Simulation summary

adsorbate-free Cu(111) surface, ordered monolayer of the thiol C6H5F9S (R-SH → RS* + ½ H2, R = 1H,1H,2H,2H-perfluorohexyl) by BEEF-vdW on rev-vdW-DF2 geometries (remark: not checked against measurements; without the metal adatoms that real thiolates bind; a small difference, which magnifies errors) => reaction energy per additional molecule as coverage goes from 2.60 to 3.04 nm⁻² (negative if favourable) -2.1 eV, reaction energy per additional molecule as coverage goes from 3.04 to 3.64 nm⁻² (negative if favourable) -1.2 eV
adsorbate-free W(110) surface, ordered monolayer of the alkyne C6H10 (R-C≡CH → RCC* + ½ H2, R = butyl) by r2SCAN+rVV10 on rev-vdW-DF2 geometries (remark: not checked against measurements; a small difference, which magnifies errors) => reaction energy per additional molecule as coverage goes from 3.54 to 4.04 nm⁻² (negative if favourable) -3.3 eV, reaction energy per additional molecule as coverage goes from 4.04 to 4.72 nm⁻² (negative if favourable) -4.0 eV
amorphous SiO2 film surface with an areal OH density of 4.1/nm², inhibitor layer of butyltrihydroxysilane (bound by Si(nBu)(OH)3 + H* → SiC4H11O2* + H2O), 1.45 nm² cell by r2SCAN+rVV10 (remark: this method missed its lab check on layers' densities and losses; one patch of a glass that a learned potential made; the slab has a lower form) => incremental reaction energy per molecule from 0 to 0.7 molecules per nm² -1.05 eV, incremental reaction energy per molecule from 0.7 to 1.4 molecules per nm² -0.76 eV, incremental reaction energy per molecule from 1.4 to 2.1 molecules per nm² -0.75 eV, incremental reaction energy per molecule from 2.1 to 2.8 molecules per nm² -0.77 eV, incremental reaction energy per molecule from 2.8 to 3.4 molecules per nm² -0.40 eV
bare m-HfO2(-111) surface, ordered monolayer of the sulfonic acid C12H26O3S (R-SO3H → RSO3* + H*, R = dodecyl, H* on a surface anion) by BEEF-vdW on rev-vdW-DF2 geometries (remark: not checked against measurements; a small difference, which magnifies errors) => reaction energy per additional molecule as coverage goes from 2.29 to 4.58 nm⁻² (negative if favourable) -1.3 eV
amorphous Al2O3 film surface with an areal OH density of 7.2/nm², inhibitor layer of (dimethylamino)dimethyl(octyl)silane (bound by SiMe2(nOct)(NMe2) + H* → SiC10H23* + C2H7N), 1.11 nm² cell by rev-vdW-DF2//r2SCAN+rVV10 (remark: r2SCAN+rVV10 missed its lab check on layers' densities and losses; one patch of a glass that a learned potential made; the slab has a lower form) => incremental reaction energy per molecule from 0 to 0.9 molecules per nm² -1.49 eV, incremental reaction energy per molecule from 0.9 to 1.8 molecules per nm² -1.06 eV, incremental reaction energy per molecule from 1.8 to 2.7 molecules per nm² -1.16 eV, incremental reaction energy per molecule from 2.7 to 3.6 molecules per nm² -0.57 eV